Simulation summary

| formula | space group | system | theory | formation energy [eV/atom] | experiment |
|---|---|---|---|---|---|
| TaTiAlN<sub>4</sub> | No. 119 | - | DFT-r2SCAN | -1.19 | - |
| Cu3Si4O10(OH)2 | P-1 | - | r²SCAN+U+rVV10 | -2.14 | - |
| In<sub>3</sub>Sr<sub>2</sub>N<sub>2</sub> | No. 71 | - | DFT-r2SCAN | -0.48 | - |
| AlMoO<sub>7</sub>P | No. 14 | - | r²SCAN+rVV10 | -2.53 | - |
| CrTlCsGeBr<sub>6</sub> | No. 216 | - | r²SCAN+rVV10 | -1.07 | - |
| BaNi2Cl6 | Pnma | - | r²SCAN+U | -1.60 | - |
| AlPO<sub>4</sub> | No. 87 | - | DFT-r2SCAN | -2.54 | AlPO4 (phase not stated): formation enthalpy = -1733.8 kJ/mol, or -2.9949 eV/atom (single crystal, 298 K) |
| BeGeN<sub>2</sub> | No. 33 | - | DFT-r2SCAN | -0.76 | - |
| La<sub>2</sub>GeTe<sub>4</sub> | No. 123 | - | r²SCAN+rVV10 | -1.09 | - |
| CdLaLiTeO<sub>6</sub> | No. 146 | - | r²SCAN+rVV10 | -2.15 | - |
| Ru<sub>5</sub>Pd<sub>4</sub>O<sub>12</sub> | No. 10 | - | DFT-r2SCAN | -0.86 | - |
| Zn<sub>2</sub>KPo<sub>2</sub> | No. 139 | - | DFT-r2SCAN | -0.32 | - |
| Ga<sub>3</sub>TiSi<sub>2</sub> | No. 36 | - | DFT-r2SCAN | -0.20 | - |
| Ta<sub>2</sub>ZnO<sub>5</sub> | No. 14 | - | DFT-r2SCAN | -2.64 | - |
| BaNi2SiO6 | R-3m | - | r²SCAN+U | -2.12 | - |
| Cu2CoSbO5 | Cmmm | - | r²SCAN+U+rVV10 | -0.87 | - |
| Zn<sub>4</sub>O<sub>2</sub>NF | No. 7 | - | DFT-r2SCAN | -1.30 | - |
| Al5Sb4P | I4/mmm | - | r²SCAN+rVV10 | 0.00 | - |
| VSnMnO<sub>6</sub> | No. 4 | - | r²SCAN+U+rVV10 | -2.11 | - |
| RuYO<sub>4</sub> | No. 14 | - | DFT-HSE06 | -2.13 | - |
| Mn2Ga6P | Cmm2 | - | DFT-r2SCAN | -0.16 | - |
| SnZn<sub>3</sub>O<sub>5</sub> | No. 26 | - | r²SCAN+rVV10 | -1.70 | - |
| PtGeO<sub>3</sub> | No. 2 | - | DFT-r2SCAN | -1.23 | - |
| HfZnP | P4/nmm | - | r²SCAN+rVV10 | -0.77 | - |
| NbCu<sub>2</sub>O<sub>3</sub> | No. 13 | - | DFT-r2SCAN | -1.76 | - |
| Cu<sub>2</sub>PdRh | No. 225 | - | DFT-r2SCAN | 0.05 | - |
| Bi<sub>2</sub>Hg<sub>3</sub>P<sub>4</sub> | No. 6 | - | r²SCAN+rVV10 | 0.02 | - |
| SnHfCuO<sub>5</sub> | No. 14 | - | r²SCAN+rVV10 | -2.32 | - |
| TiNi<sub>3</sub>O<sub>5</sub> | No. 166 | - | r²SCAN+U | -1.91 | - |
| Ni<sub>6</sub>KO<sub>12</sub> | No. 87 | - | DFT-r2SCAN | -1.05 | - |
| Cu<sub>2</sub>Sr<sub>3</sub>O<sub>4</sub> | No. 59 | spin polarization neglected | DFT-r2SCAN | -2.13 | - |
| SnMgSe | No. 166 | - | r²SCAN+rVV10 | -0.73 | - |